- amorphous SiO2 with 4.1 OH per nm², tetrakis(dimethylamido)hafnium adsorbed on a full inhibitor layer of (3-aminopropyl)triethoxysilane (bound by APTES + H* → SiC7H18NO2* + C2H6O; 1.4 per nm²), 1.45 nm² cell, gas at 10 Pa: transition-state theory on optB88-vdW//r2SCAN+rVV10 (remark: not checked against measurements; one patch of a glass that a learned potential made; the slab has a lower form; with estimated vibrations) log10(θ) at adsorption-desorption equilibrium for the intact molecule, 250 °C, reactions ignored -6.8
- wurtzite CdS [P63mc], B on S's site: G0W0 from r2SCAN + r2SCAN+rVV10 relaxation energies (remark: not converged with the cell's size; not checked against measurements) transition level (+1/+3) above Ev 0.94 eV
- H-terminated Si(001)-(2×1) except at the reaction site, reaction BH2* + H* → BH* + H2(g) (elimination from an adsorbed fragment; the group's H leaves with the other site's H) at the two atoms of one dimer (Ge-BH2 and Ge-H), slab model with a 2.36 nm² lateral cell: r2SCAN+rVV10 (remark: other bonds change too; the initial surface has a lower form; the surface rearranged as it relaxed) difference in zero-point energy between the separated products and the reactant state (products minus reactant) -0.17 eV
- gaseous O3, name: ozone: ωB97X-D3(BJ) oxygen–oxygen bond length 1.268 Å, O-O-O angle 116 degrees
- Ru(0001), with a quarter layer of O in hcp hollows (2×2), C atom (bonded to 2 H, C and Ru) of intact adsorbed RuCpEt(CO)2, coverage 0.99 per nm²: RPBE ΔSCF on r2SCAN+rVV10 geometries (remark: its lab check passed, but had no case like this; at best metastable, as a reacted form is lower) C 1s XPS peak position on a Fermi-referenced binding-energy scale calibrated with one measured line 283.53 eV
- O_i defect in amorphous In-Ga oxide, cation ratio In:Ga = 1:5, Fermi level at the conduction band edge, relative to ½O2: HSE06 (relaxed in HSE06) (remark: a learned potential made the glass; not checked against measurements, and a related check on crystals missed) std. dev. of formation energy over sites, q = 0 0.14 eV, std. dev. of formation energy over sites, q = -1 0.30 eV, std. dev. of formation energy over sites, q = -2 0.42 eV
- the gas-phase ion-pair formation e⁻ + B(CF3)Cl2 → BCl2⁺ + CF3⁻ + e⁻: ωB97M-V//ωB97X-D3(BJ) (remark: not checked against measurements) thermochemical reaction threshold ΔE(0 K) 9.78 eV
- bare (110)-oriented molybdenum surface, C atom (in C4H12N2Sn; bonded to 3 H and N; one of 4 alike) of reacted Sn(NMe2)4 (split into C4H12N2Sn (on Mo) and 2 × C2H6N (on Mo)), adsorbate coverage of 0.89 per nm²: PBEsol ΔSCF on r2SCAN+rVV10 geometries (remark: not checked against measurements; other products may be lower; the hole is probably overscreened in this small cell; a charge-transfer final state, so the main line may lie higher) C 1s binding energy shift with respect to C bound to 3 H and one N in gas-phase TDMASn after adding the work function of the adsorbate-free surface -0.13 eV
- amorphous In-Zn oxide (In:Zn = 1:1), Zn atom (bonded to 4 O; 2.46 Å from the defect) at an O vacancy holding one H (charge +1; as H on metal; the missing O was bonded to 1 In and 3 Zn; nearest metals Zn at 1.7 Å, In at 2.2 Å, Zn at 2.4 Å, Zn at 2.5 Å and In at 3.3 Å): HSE06 on r2SCAN geometries (remark: such values missed their lab check; a learned potential made the glass) ⁶⁷Zn quadrupole coupling constant (C_Q) 29.7 MHz
- electron-impact ion-pair formation from gas-phase Pt(C2H4)(CO)2 producing Pt(CO)2⁻ and C2H4⁺: B2GP-PLYP-D3(BJ)//ωB97X-D3(BJ) (remark: not checked against measurements) thermochemical reaction threshold ΔE(0 K) 10.54 eV
- Ge_i in a-SiN:H ([H] = 20 at.%), charge state 0, averaged over cells: DD-PBE0 on r2SCAN geometries (remark: not checked against measurements; the glass is a bond-switching model; a lower path may be missing; the guest binds to a flaw of the glass in some cells) barrier to diffuse 10 Å from its lowest-energy site 2.98 eV
- orthorhombic antipolar HfO2 (space group No. 61, Pbca) containing silicon on 12.5% of its cation sites, relaxed lattice parameters and positions (zero stress), one Hf28Si4O64 SQS, no configurational averaging: r²SCAN (remark: not checked against measurements) shortest edge length of the pseudo-cubic unit cell 4.992 Å, median of the three pseudocubic lattice parameters 5.064 Å, max(apc, bpc, cpc) 5.146 Å
- GaAs, point defect Mn_{Ga}, charge state -1, 5 unpaired electrons: r²SCAN direction-independent on-site spring constant k of manganese 8.2 eV/Å²
- L12 Al3Zr(111) under a thin melt-quenched Al2O3 layer, areal atomic density of layer 52 nm⁻², 2 samples averaged, 116 Å² periodic surface cell: r²SCAN (remark: not checked against measurements; a learned potential made the layer; a wider cell would probably scatter more) share of surface-reflected electrons that conserve k∥ 0.49, electron band-switching probability on reflection 0.22
- amorphous InGaZnO4 (cooled at 270 K/ps), Zn atom (bonded to 4 O; to 5 O without the defect; 3.00 Å from the defect) at interstitial H (charge -1; as H on metal; nearest metals Zn at 1.6 Å, In at 1.8 Å, Zn at 3.0 Å, Ga at 3.2 Å and In at 3.3 Å): LAK on r2SCAN geometries (remark: such values missed their lab check; a learned potential made the glass; usually not the lowest form at this charge; includes a lasting rearrangement of the glass) ⁶⁷Zn quadrupole coupling constant (C_Q) 35.9 MHz
- AlH(CH3)2Cl_ads → AlH(CH3)2_ads + Cl_ads on aluminum-terminated Al3Ta(110): rev-vdW-DF2 (remark: this method missed its lab check) forward barrier Ea,fwd, referenced to the adsorbed reactant 0.43 eV